Calculated properties

Compound & Symmetry & Functional & Result \\
\hline
K3LiBe2F8 & P-3m1, #164 & r²SCAN & mean atomic volume 12.8 A^3/atom \\
BiSc(BO3)2 & R-3, #148 & r²SCAN & calculated band gap Eg 4.19 eV \\